At the r²SCAN level, the fluorine–vacancy complex (F_O–Va_O) in rutile TiO2 (space group No. 136) (net charge +3 e) shows a net Bader charge of one titanium atom located 2.7 Å from the centre of the defect of 2.28 e, a net Bader charge of one oxygen atom located 3.1 Å from the centre of the defect of -1.17 e, a net Bader charge of one titanium atom located 3.1 Å from the centre of the defect of 2.27 e, a net Bader charge of one oxygen atom located 3.2 Å from the centre of the defect of -1.10 e, a net Bader charge of one oxygen atom located 3.3 Å from the centre of the defect of -1.18 e and a net Bader charge of one oxygen atom located 3.4 Å from the centre of the defect of -1.18 e.